Q: What does PBE give for the (100) surface of GaAlP2 in P-4m2 (5.8 Å film)?
A: The average nearest-neighbor distance is 2.358 Å, the extent of the slab's atomic coordinates along the surface normal is 4.311 Å and the minimum nearest-neighbour distance is 2.331 Å.

Task: estimate the PET-OMat-S (machine-learned potential) result for AlIn7Ga4As12 in P1.
Answer: formation enthalpy -0.3 eV per atom